Q: What does rev-vdW-DF2 give for an ordered monolayer of the sulfonic acid C4H10O3S (R-SO3H → RSO3* + H*, R = butyl, H* on a surface anion) on bare monoclinic HfO2(001) (remark: this kind of calculation missed its lab check; at one density or more, includes a rearrangement of the surface)?
A: The packing density with the lowest energy per molecule (out of 2.53 and 3.79) is 2.53 molecules/nm².

Q: What does optB88-vdW on rev-vdW-DF2 geometries give for an ordered monolayer of the sulfonic acid C6H6O3S (R-SO3H → RSO3* + ½ H2, R = phenyl) on bare Cu(111) surface (remark: this kind of calculation missed its lab check)?
A: The packing density with the lowest energy per molecule (out of 3.64, 4.55 and 5.21) is 4.55 molecules/nm².